DFT results

Formula; Symmetry; System; Method; Remark; Result
SiH2Cl2 at the mono-Cl-terminated Ge(111) surface, one Cl per topmost Ge; -; molecular adsorption, coverage 0.80 nm⁻²; HSE06-D3//r2SCAN+rVV10; not checked against measurements; adsorbate binding energy Eb (more negative = stronger binding) -0.30 eV
rutile SnO2; #136; Sn monovacancy, μ_tot(q = -2) = 2 μB, μ_tot(q = -3) = 1 μB; DFT (r2SCAN); "one charge is never the lowest (negative U); such barriers missed their lab check, and real ones can be far lower"; "classical activation energy for electron capture at charge -2, from the CC diagram 0.04 eV; ΔEb for e⁻ capture (Marcus), initial charge state -2 0.01 eV"
dissociation of adsorbed SiCl2N(CH3)2 into adsorbed SiClN(CH3)2 and Cl on Mo/Si-terminated tetragonal MoSi2(110); -; -; rev-vdW-DF2; not checked against measurements; ΔEr (each adsorbed species calculated separately) -0.28 eV
reaction SiH3CH3* → CH3* + SiH3* on Si-terminated IrSi(011) (axes b < a < c) precovered with 8.9 CH3 per nm²; -; slab cell with a surface area of 1.57 nm²; harmonic transition-state theory on rev-vdW-DF2; "this method missed its lab check on clean surfaces' barriers; the layer has a lower arrangement that the search missed; the barrier may be too high, as the path starts above the reactants' lowest state; counts from the reactant's rearranged layer; the top may be too high, as its layer is in a higher form than the reactant's; the barrier may be too low, as DFT didn't follow the whole path"; "log10 of the reverse rate constant in s⁻¹ at 300 °C, per site at unit coverages -6.6; base-10 logarithm of the reaction probability per incident gas molecule at 300 °C, if not blocked by the layer -25.3"
the reaction Al(CH3)3* → Al(CH3)2* + CH3* on Al-terminated RuAl(100) precovered with 13.0 F per nm²; -; 1.07 nm² cell; harmonic transition-state theory on optB88-vdW//rev-vdW-DF2; "the same calculation in rev-vdW-DF2 missed its lab check on clean surfaces' barriers; the surface itself rearranges; the layer rearranges into a higher form than its reference, and a lower one may exist; any barrier to entering the layer is left out; an earlier saddle may be higher"; base-10 logarithm of the reaction probability per incident gas molecule at 300 °C, if not blocked by the layer 0.0
amorphous In-Ga-Zn oxide (In:Ga:Zn = 1:1:2); -; "O atom (bonded to 1 Ga and 2 Zn; 2.41 Å from the defect) at interstitial H (charge -1; as H on metal; nearest metals Ga at 1.7 Å, Zn at 1.8 Å, Zn at 2.3 Å, Ga at 2.4 Å and Ga at 3.5 Å)"; LAK on r2SCAN geometries; "such values missed their lab check; a learned potential made the glass; usually not the lowest form at this charge"; ¹⁷O quadrupole coupling C_Q (eQV_zz/h) 3.17 MHz
Mg-doped polar orthorhombic ZrO2 (Pca2₁) with Mg on 6.25% of cation sites and charge-compensating vacancies on 3.12% of O sites; -; (001) film, +2% biaxial strain, Zr30Mg2O62 SQS cell, homogeneous polarization switching with polar and spacer layers interchanged; DFT-PBEsol; not checked against measurements; "polarisation switching barrier 21.7 meV per formula unit; energy offset of the reversed-polarization state from the starting state, without dopant migration 16.1 meV per formula unit; Ps along c (ΔP/2) 38.1 μC cm⁻²"
alpha-Al2O3; -; Mg incorporated on the Al sublattice neighboring Y incorporated on the Al sublattice, defect charge of -1; DFT (r2SCAN); -; "mean Bader charge on 2 O atoms at 1.5 Å from the defect centre -1.59 e; atoms-in-molecules (AIM) charge of one oxygen atom 2.2 Å from the defect's center -1.66 e; atoms-in-molecules (AIM) charge of one oxygen atom 2.5 Å from the defect's center -1.63 e; atoms-in-molecules (AIM) charge of one oxygen atom 2.6 Å from the defect's center -1.65 e; atoms-in-molecules (AIM) charge of one aluminum atom 2.7 Å from the defect's center 2.51 e; atoms-in-molecules (AIM) charge of one oxygen atom 2.7 Å from the defect's center -1.61 e"